Simulation summary

Formula; Space group; Functional; Remark; Result
PbSb; P4/mmm, No. 123; r2SCAN; doubtful; "electronic DOS in a window of about ±0.2 eV centered on the Fermi energy 0.601 states/eV per atom; Fermi-surface average of v_F 11.36 10⁵ m/s"
C3MoNbTa; I4mm, No. 107; PBE; -; electronic DOS in a window of about ±0.2 eV centered on the Fermi energy 0.376 states/eV per atom